DFT-PBE run on GaAlO3 in R32, +3.6% uniaxial strain along [0001], other dimensions held finished: energy relative to the unstrained cell = 13.39 meV/atom, uniaxial stress, positive in tension = 12.88 GPa
GFN1-xTB (tight binding) run on WMo3S8, sheet finished: electron effective mass = 0.52 m_e